Relaxed structures from a DFT study of these cases:
- a 2-atom Ru cluster on hydroxylated monoclinic HfO2(-111), with 2.3 terminal OH and 2.3 bridging OH per nm²
- a single Ru adatom on hydroxylated monoclinic HfO2(-111), with 2.3 terminal OH and 2.3 bridging OH per nm²
- a 3-atom Ru cluster on hydroxylated monoclinic HfO2(-111), with 2.3 terminal OH and 2.3 bridging OH per nm²
- a 4-atom Ru cluster on hydroxylated monoclinic HfO2(-111), with 2.3 terminal OH and 2.3 bridging OH per nm²
- a 5-atom Ru cluster on hydroxylated monoclinic HfO2(-111), with 2.3 terminal OH and 2.3 bridging OH per nm²
- a 6-atom Ru cluster on hydroxylated monoclinic HfO2(-111), with 2.3 terminal OH and 2.3 bridging OH per nm²

They can include metastable forms and reference structures, such as a clean host or a free molecule. Learned potentials proposed many of the starting structures, and made any amorphous part.

A slab (H12Hf36O78Ru6, net moment 2 μB), relaxed in rev-vdW-DF2 with the first 45 atoms held:
132
Lattice="11.8704 0 0 -4.9449 11.0328 0 0 0 29.8" pbc="T T F"
H 5.752 0.768 2.002
H 0.146 4.445 2.002
H 6.412 8.123 2.002
O 6.536 0.736 2.554
O 0.931 4.414 2.554
O 7.197 8.091 2.554
H 7.313 2.318 2.788
H 1.708 5.995 2.788
H -3.897 9.673 2.788
O 7.826 3.063 3.194
O 2.221 6.74 3.194
O -3.384 10.418 3.194
O 10.59 0.437 3.717
O 4.985 4.115 3.717
O -0.62 7.792 3.717
O 4.18 0.523 3.891
O -1.425 4.201 3.891
O 4.84 7.878 3.891
O 1.743 1.993 4.308
Hf 9.5 2.306 4.263
O 8.008 5.67 4.308
Hf 3.895 5.984 4.263
O 2.403 9.348 4.308
Hf -1.71 9.662 4.263
Hf 6.26 0.164 4.484
O 8.253 0.694 4.527
Hf 3.756 2.563 4.467
Hf 0.655 3.842 4.484
O 2.648 4.372 4.527
Hf -1.849 6.241 4.467
Hf 6.92 7.519 4.484
O -2.957 8.05 4.527
Hf 4.416 9.918 4.467
Hf 0.508 0.409 4.787
Hf 6.773 4.087 4.787
Hf 1.168 7.764 4.787
O 5.818 2.115 5.187
O 0.212 5.793 5.187
O 6.478 9.47 5.187
O -0.556 2.245 5.378
O 5.71 5.923 5.378
O 0.105 9.6 5.378
O 8.502 3.201 5.728
O 2.897 6.879 5.728
O -2.708 10.556 5.728
O 3.706 2.791 6.438
O -1.917 6.466 6.453
O 4.375 10.132 6.454
O 6.628 0.15 6.807
O 1.007 3.854 6.8
O 7.298 7.522 6.84
O 0.203 0.281 6.971
O 6.465 3.974 6.953
O 0.863 7.661 6.972
Hf 5.497 1.979 7.303
Hf -0.146 5.675 7.338
Hf 6.166 9.327 7.315
O 4.21 0.421 7.561
Hf -0.267 2.291 7.561
O -1.4 4.072 7.587
Hf 6.004 5.969 7.567
O 4.88 7.768 7.59
Hf 0.383 9.65 7.616
O 9.634 1.652 7.723
O 4.028 5.365 7.71
O -1.587 9.037 7.745
Hf 8.506 3.477 7.772
Hf 2.902 7.176 7.763
Hf -2.694 10.862 7.756
Hf 8.361 0.102 8.018
Hf 2.752 3.806 7.986
Hf -2.81 7.438 8.094
O 1.762 1.833 8.327
O 8.002 5.448 8.388
O 2.437 9.153 8.379
O 7.22 1.938 8.553
O 1.626 5.641 8.562
O -3.965 9.303 8.632
O 4.54 2.982 8.874
O -1.118 6.558 8.921
O 5.199 10.245 8.929
O -0.273 2.584 9.605
O 5.984 6.297 9.633
O 0.431 10.043 9.635
O 8.825 3.494 9.934
O 3.246 7.216 9.941
O -2.354 11.013 9.882
O 2.425 3.702 10.099
O 3.103 11.028 10.133
O -3.231 7.269 10.215
Hf 1.485 1.727 10.49
Hf 7.734 5.336 10.528
Hf 2.13 9.06 10.5
Hf 4.492 3.246 10.839
Hf 1.976 5.637 10.792
Hf -3.562 9.369 10.785
O 0.228 0.138 10.89
O 5.576 1.408 10.866
Hf 7.576 1.919 10.852
O 0.007 5.028 10.903
O 0.909 7.473 10.867
Hf 5.162 10.569 10.889
O 6.495 3.769 11.021
O -1.484 8.925 11.026
Hf -1.111 6.858 11.05
Hf 5.017 7.159 11.144
Hf -1.261 3.408 11.153
O 6.365 8.788 11.197
Hf -0.7 10.902 11.191
O 9.659 1.54 11.515
O 4.02 5.286 11.506
O 3.248 1.789 11.633
O 3.914 9.011 11.615
O 9.412 5.088 11.757
O 0.445 2.606 12.18
O 6.655 6.266 12.206
O 1.082 10.058 12.242
O -2.578 10.436 12.548
H 0.971 3.321 12.623
H 1.628 10.859 12.604
H 7.239 6.862 12.729
O 7.296 1.236 12.788
O 1.779 4.968 12.877
H 1.946 0.056 13.134
Ru -1.908 8.462 13.189
H 8.091 1.197 13.344
H 2.668 4.935 13.279
Ru -1.855 6.035 13.547
Ru 0.383 8.55 13.691
Ru 0.378 6.158 13.931
Ru -2.295 7.527 15.333
Ru -0.056 7.664 15.745
